Computed values

Ti2WNi (Fm-3m), neutral Ni-on-W antisite, 32-atom cell, from the pure elements by PET-OMat-S (machine-learned potential) => defect formation enthalpy ΔHf -1.1 eV